Simulation summary

compound	case	functional	remark	initial-state ΔBE(O 1s) vs. the O mean in the defect-free film [eV]	defect-induced initial-state shift in the O 1s binding energy of the same atom [eV]
non-crystalline InGaZnO<sub>4</sub> formed by cooling at 270 kelvin per picosecond	O atom (bonded to 1 Ga and 2 Zn; 3.33 Å from the defect) at an O vacancy holding one H (charge +1; as H on metal; the missing O was bonded to 1 In, 1 Ga and 2 Zn; nearest metals Ga at 1.9 Å, In at 2.2 Å, Zn at 2.3 Å, Zn at 2.5 Å and Zn at 3.6 Å)	r2SCAN	not checked against measurements; a learned potential made the glass; includes a lasting rearrangement of the glass; without the cell's charged background, about 0.2 eV higher per unit of positive charge; with the core hole its sign may differ	-0.23	-0.15